Task: estimate the DFT-r2SCAN result for MgCd2Se2S (Cmc21).
Answer: mass density 4.55 g/cm^3, E_compound − E_competing phases 34 meV/atom and atomisation energy per atom 3.01 eV per atom

Task: estimate the DFT-r2SCAN result for NaCuZrSe3 (Pnma).
Answer: mass density 5.10 g/cm^3, E_compound − E_competing phases -25 meV/atom and atomisation energy per atom 4.29 eV per atom

Task: estimate the DFT-r2SCAN result for orthorhombic Ti5Rh6Cu (Immm).
Answer: mass density 8.85 g/cm^3, E_compound − E_competing phases 15 meV/atom, atomisation energy per atom 5.75 eV per atom and N(EF) 0.72 per eV per atom

Q: What does DFT-r2SCAN give for NaNbN2 (R-3m)?
A: The mass density is 5.02 g/cm^3, the E_compound − E_competing phases is 12 meV/atom and the atomisation energy per atom is 5.26 eV per atom.

Q: What does DFT-r2SCAN give for SrRh4Si3 (P21/m)?
A: The mass density is 7.56 g/cm^3, the E_compound − E_competing phases is 99 meV/atom, the atomisation energy per atom is 5.53 eV per atom and the N(EF) is 0.33 per eV per atom.

Q: What does DFT-r2SCAN give for tetragonal KSrBi2O6 (I-42m)?
A: The mass density is 7.09 g/cm^3, the E_compound − E_competing phases is 16 meV/atom, the atomisation energy per atom is 4.06 eV per atom and the N(EF) is 0.09 per eV per atom.

Task: estimate the DFT-r2SCAN result for triclinic Ca4GeN4 (P-1).
Answer: mass density 3.51 g/cm^3, E_compound − E_competing phases 16 meV/atom and atomisation energy per atom 4.46 eV per atom

Q: What does r2SCAN+rVV10 give for In3GaSb4 (I-42m)?
A: The mass density is 5.67 g/cm^3, the E_compound − E_competing phases is 5 meV/atom and the atomisation energy per atom is 2.97 eV per atom.

Q: What does DFT-r2SCAN give for trigonal Li2HfN2 (P-3m1)?
A: The mass density is 7.40 g/cm^3, the E_compound − E_competing phases is -111 meV/atom and the atomisation energy per atom is 5.20 eV per atom.

Q: What does DFT-r2SCAN give for tetragonal Ag2CdO4 (I4_1/amd)?
A: The mass density is 6.47 g/cm^3, the E_compound − E_competing phases is 117 meV/atom and the atomisation energy per atom is 2.95 eV per atom.

Q: What does DFT-r2SCAN give for cubic Ca3Cu4Zn4 (I-43m)?
A: The mass density is 5.07 g/cm^3, the E_compound − E_competing phases is 26 meV/atom, the atomisation energy per atom is 2.72 eV per atom and the N(EF) is 0.37 per eV per atom.

Task: estimate the DFT-r2SCAN result for Y2SbTe (R-3m).
Answer: mass density 5.97 g/cm^3, E_compound − E_competing phases -4 meV/atom, atomisation energy per atom 4.78 eV per atom and N(EF) 0.40 per eV per atom

Task: estimate the DFT-r2SCAN result for trigonal Pa3Ru9B2 (P-3m1).
Answer: mass density 12.89 g/cm^3, E_compound − E_competing phases -10 meV/atom, atomisation energy per atom 6.91 eV per atom and N(EF) 0.52 per eV per atom

Task: estimate the DFT-r2SCAN result for tetragonal Ti5Al2Sn (I4/mmm).
Answer: mass density 5.03 g/cm^3, E_compound − E_competing phases 12 meV/atom, atomisation energy per atom 4.61 eV per atom and N(EF) 0.71 per eV per atom

Q: What does DFT-r2SCAN give for monoclinic Sr2Ni (C2/m)?
A: The mass density is 3.45 g/cm^3, the E_compound − E_competing phases is 26 meV/atom, the atomisation energy per atom is 2.74 eV per atom and the N(EF) is 0.70 per eV per atom.

Task: estimate the r2SCAN+rVV10 result for hexagonal BaSb2O(BO3)2 (P6_3/m).
Answer: mass density 5.25 g/cm^3, E_compound − E_competing phases 115 meV/atom and atomisation energy per atom 5.58 eV per atom

Q: What does DFT-r2SCAN give for wurtzite SiC?
A: The mass density is 3.22 g/cm^3, the E_compound − E_competing phases is -295 meV/atom and the atomisation energy per atom is 6.44 eV per atom.
Experimentally, it has a density of 3.2 g/cm³ (2H wurtzite, single crystal, X-ray density, X-ray diffraction). Experimentally, SiC (phase not stated) has a cohesive energy of 1230 kJ/mol (enthalpy of atomization).

Task: estimate the r2SCAN-L result for C15 TaBe2.
Answer: mass density 9.59 g/cm^3 and N(EF) 0.46 per eV per atom
In the lab, it shows a density of 8.95 g/cm³.

Q: What does DFT-r2SCAN give for rhombohedral ScZr4S8 (R-3m)?
A: The mass density is 3.99 g/cm^3, the E_compound − E_competing phases is 6 meV/atom, the atomisation energy per atom is 5.77 eV per atom and the N(EF) is 0.34 per eV per atom.

Q: What does DFT-r2SCAN give for monoclinic FeRh2Se4 (C2/m)?
A: The mass density is 7.18 g/cm^3, the E_compound − E_competing phases is 41 meV/atom and the atomisation energy per atom is 4.11 eV per atom.

Task: estimate the DFT-r2SCAN result for hexagonal GdCo3ZnB (P6/mmm).
Answer: mass density 8.83 g/cm^3, E_compound − E_competing phases 32 meV/atom, atomisation energy per atom 4.58 eV per atom and N(EF) 0.59 per eV per atom

Task: estimate the DFT-r2SCAN result for monoclinic Ba5YO6 (C2/m).
Answer: mass density 6.16 g/cm^3, E_compound − E_competing phases 33 meV/atom, atomisation energy per atom 5.47 eV per atom and N(EF) 0.16 per eV per atom

Q: What does DFT-r2SCAN give for tetragonal Ta4GeB (P4/mcc)?
A: The mass density is 14.77 g/cm^3, the E_compound − E_competing phases is 25 meV/atom, the atomisation energy per atom is 7.51 eV per atom and the N(EF) is 0.35 per eV per atom.

Task: estimate the DFT-HSE06 result for triclinic DyPSe4 (P-1).
Answer: mass density 4.53 g/cm^3 and E_compound − E_competing phases -53 meV/atom